Crystal & Space group & Method & Remark & Formation energy from the elements [eV/atom] \\
\hline
ordered SnS0.5Se0.25Te0.25 & Pm & MACE-MPA-0 (machine-learned potential) & doubtful: it includes the strain energy of another functional's geometry & -0.38 \\